Simulation summary

DFT (PBEsol) predicts that the Cl$_2$SiSr$_3$ (100) surface [Immm] (film thickness 12.2 Å) has a surface energy of 0.44 J/m^2.